DFT results

| Compound | System | Theory | Remark | Energy of the heaped or upright form relative to the flat-lying form [eV] |
|---|---|---|---|---|
| a 6-atom Sb cluster on W(110), with half a layer of O in threefold hollows (2×1) | unreacted with the surface | RPBE | the same calculation in r2SCAN+rVV10 missed its lab check; the flat form isn't level | 0.28 |